Calculations on a complex of an iron interstitial defect and substitutional gallium in Si (charge +1, spin 2, about Cs symmetry, nucleus: Si with 4 Si at 2.36 to 2.42 Å and 1 Fe at 2.72 Å, 2.72 Å from the atom with the most spin) with DD-PBE0 on HSE06 geometries yield a net unpaired spin inside the atomic Voronoi polyhedron of 0.039 electrons.
Calculations on B migration by the interstitial mechanism in Ru [P63/mmc] (at the highest saddle for diffusion along [001], B next to 3 Ru) with DFT-r2SCAN (remark: rough, from a coarse k-mesh) yield a relaxation volume of 10.3 Å³.
With DFT-HSE06, we obtain for antimony replacing silicon in sinoite (Si2N2O) (charge 0, spin 1/2, about C1 symmetry, nucleus: N with 2 Si at 1.69 Å and 1 Sb at 2.02 Å, 2.02 Å from the atom with the most spin) an isotropic ¹⁴N hfcc of 52.6 MHz, a ¹⁴N anisotropic hyperfine constant b (A∥ = a + 2b) of 11.7 MHz, a ¹⁴N nuclear quadrupole coupling constant of -2.33 MHz, a quadrupolar asymmetry parameter ηQ of 0.54, a net unpaired spin inside the atomic Voronoi polyhedron of 0.220 electrons and a s-projected spin magnetization within the atom's PAW sphere of 0.020 electrons.
Calculations on the reaction HMe-amd* → Me-amd* + H* on Si-terminated MnP-type RhSi(011) (axes b < a < c) (HMe-amd: N,N'-dimethylacetamidine, Me-amd: N,N'-dimethylacetamidinate) with rev-vdW-DF2 (remark: this method missed its lab check) yield an Ea from the adsorbed reactant of 0.71 eV and an apparent activation energy relative to the gas-phase reactant of -1.37 eV.